Within DFT-r2SCAN, tetragonal HfZr2AgN in P4/mmm is found to have a Fermi-level DOS including spin-orbit effects of 0.47 per eV per atom. orthorhombic Fr2Rh3S4 in Fmmm was studied in DFT-HSE06, where its calculated minimum direct band gap equals 1.94 eV. MoMn2GeN in P4/mmm was studied in DFT-r2SCAN, where its DOS(E_F) equals 0.55 per eV per atom. Within r²SCAN+rVV10, Zn2SnSb2 in I4cm is found to have a Fermi-level DOS including spin-orbit effects of 0.21 per eV per atom. C8H10O3 in P21 was studied in r²SCAN+rVV10, where its energy separation between the two highest valence bands equals 0.13 eV. Within DFT-r2SCAN, hexagonal Ti3RhIrIn3 in P-6 (remark: metallic, and in good metals electrons carry most of the heat) is found to have a B/G ratio of 2.06, a longitudinal acoustic velocity of 5.04 km/s, a shear-wave speed c_s of 2.74 km/s, an average speed of sound of 3.05 km/s, a Debye temperature (Θ_D) of 349 K and a κ_min of 0.86 W/mK. Within DFT-r2SCAN, rhombohedral Ti4CrC5 in R-3m is found to have a K_0 of 262 GPa. Within DFT-r2SCAN, triclinic Sr6Bi2O11 in P1 is found to have a hole effective mass m_h* at 8° from [100] of 2.5 m0 and an effective hole mass at 10 degrees from the direction perpendicular to the a–c plane of 4.4 m0. tetragonal LaZr8 in I4/mmm was studied in DFT-r2SCAN, where its ⟨V_Bader⟩(La) equals 26.7 Å3 and its ⟨V_Bader⟩(Zr) equals 24.0 Å3. Within r²SCAN shifted to the HSE06 gap, langasite-type La3Zn3SbSi2O14 is found to have a refractive index extrapolated to infinite wavelength of 1.84, a high-frequency relative permittivity of 3.37, an index of refraction n for 589 nm light of 1.86, a long-wavelength Δn of 0.005, a birefringence at 589 nm of 0.006 and an Abbe coefficient of 49. triclinic LiZnBO3 in P-1 was studied in DFT-r2SCAN, where its K_0 equals 95 GPa. monoclinic K2CuH2F8 in P21/c was studied in DFT-r2SCAN, where its K_0 equals 19 GPa. Bi4SeS2 in R-3m was studied in r²SCAN+rVV10 (remark: metallic, and in good metals electrons carry most of the heat), where its B/G ratio equals 2.18, its longitudinal acoustic velocity equals 2.79 km/s, its shear-wave speed c_s equals 1.49 km/s, its average speed of sound equals 1.66 km/s, its Debye temperature (Θ_D) equals 161 K and its κ_min equals 0.34 W/mK. Within DFT-r2SCAN, Sc3AgAl3Sn2 in P-62m is found to have a mean atoms-in-molecules (AIM) charge on Sc of 1.47 e, a mean atoms-in-molecules (AIM) charge on Ag of -2.39 e, a mean atoms-in-molecules (AIM) charge on Al of 0.77 e and a mean atoms-in-molecules (AIM) charge on Sn of -2.15 e. cubic PdHg4 in Im-3m was studied in DFT-r2SCAN, where its interband ε_2 at 3 eV equals 7.0 and its interband ε_2 at 5 eV equals 4.6. Within DFT-r2SCAN, hexagonal Ir6Ga3Sn2B2 in P-62m is found to have a DOS(E_F) of 0.25 per eV per atom.